Computed values

Task: estimate the optPBE-vdW result for TaIrGe [P-62m].
Answer: energy of formation -0.31 eV/atom